Simulation summary

HSE06 ΔSCF on r²SCAN geometries run on a-In-Ga-O (cation ratio In:Ga = 1:2), random atom, defect-free (remark: not checked against measurements; a learned potential made the glass) finished: mean core-level binding-energy shift ΔEB of O 1s (8 sites bonded to 2 In and 2 Ga, zero at the O average of the defect-free film) = 0.03 eV, mean core-level binding-energy shift ΔEB of O 1s (4 sites bonded to 3 In and 1 Ga, zero at the O average of the defect-free film) = -0.15 eV, mean core-level binding-energy shift ΔEB of O 1s (21 sites bonded to 1 In and 2 Ga, zero at the O average of the defect-free film) = -0.06 eV
transition-state theory on r²SCAN+rVV10 run on borophosphosilicate glass (Si28B6P4O75, B:P:Si = 3:2:14), reaction Si-O + HCl → Si-Cl + H-O of one molecule with one Si-O bond, at one 1.61 Å bond picked as typical, with the attacked Si bonded to 4 O, and the leaving O to 2 Si at an angle of 150° to the bond (remark: not checked against measurements; the glass is a bond-switching model; no tunnelling or back reaction) finished: base-10 logarithm of the ZPE-inclusive rate prefactor in s⁻¹ at 900 °C = 11.2
G0W0@ωB97X-D3(BJ)//ωB97X-D3(BJ) run on gaseous Ta(NEtMe)2, name: bis(ethylmethylamido)tantalum (remark: not checked against measurements) finished: binding energy of occupied level 13, counted from the highest, with levels of like energy grouped = 15.3 eV, binding energy of occupied level 14, counted from the highest, with levels of like energy grouped = 15.7 eV, binding energy of occupied level 15, counted from the highest, with levels of like energy grouped = 15.9 eV, binding energy of occupied level 16, counted from the highest, with levels of like energy grouped = 16.2 eV, binding energy of occupied level 17, counted from the highest, with levels of like energy grouped = 19.3 eV, binding energy of occupied level 18, counted from the highest, with levels of like energy grouped = 21.6 eV
HSE06 run on 3C-GaP, pair made of an interstitial H atom and a substitutional S impurity at the P site (H_i–S_P), in its lowest form at each charge (remark: not checked against measurements) finished: relaxation volume in charge state 0 = 6.1 Å^3, strain derivative of the formation energy in charge state 0 under tensile biaxial strain in the (001) plane = -38 meV/%, strain sensitivity of the defect formation energy under [110] uniaxial tensile stress, signed minimum over orientations (q = 0) = -27 meV/%, rate of change of the formation energy with uniaxial-stress tensile strain along [110], q = 0, highest value over orientations = -10 meV/%
one-shot HSE06 on r²SCAN+rVV10 orbitals and geometries run on a free-standing (001) film of 6 cation layers cut from monoclinic (P21/c) Hf0.5Zr0.5O2, Hf and Zr in alternate planes, 2×1 cell, bare, doped with 2 Gd for Hf and 1 O vacancy per 53 Å² cell, dopants in the middle layers (remark: not checked against measurements; the k-mesh can miss a band edge; 4f levels left out) finished: IE at the face with the higher vacuum level in the undoped film = 8.00 eV, surface ionization energy, face with the lower undoped-film vacuum level = 8.13 eV, electron affinity of the surface that had the higher vacuum level before doping = 3.50 eV, electron affinity at the face with the lower pre-doping vacuum level = 3.64 eV, computed electronic band gap (counting any surface states) = 4.5 eV
DD-r²SCAN run on alpha-Al2O3, substitutional Ta impurity at the Al site (Ta_Al), net spin 1 μB at charge -3 and 0 μB at charge -4, in a metastable form at charge -3 (remark: one charge is never the lowest (negative U); an unsure charge correction) finished: ΔQ in the one-dimensional configuration coordinate diagram (-3/-4) = 1.88 amu^½ Å, peak atomic displacement for the -3/-4 charge-state pair = 0.19 Å
RPBE//rev-vdW-DF2 run on the reaction Al(CH3CH(CH2)CH3)2I* → Al(CH3CH(CH2)CH3)2* + I* on Al/Cu-terminated η2-CuAl(001) (axes b < c < a) (remark: this method puts whole depositions too far uphill) finished: surface reaction energy ΔE, each adsorbate in its own cell = 0.00 eV
RPBE//r²SCAN+rVV10 run on initially bare HfN(100), after adsorbing 9.8 F per nm², removal of one surface atom as HfF(g), 0.81 nm² cell (remark: not checked against measurements; a rebuilt layer, which a real surface needn't reach; an upper bound; r2SCAN+rVV10's magnetism here may be an artefact) finished: minimum removal energy over the sites sampled, any ligands coming from the surface = 6.28 eV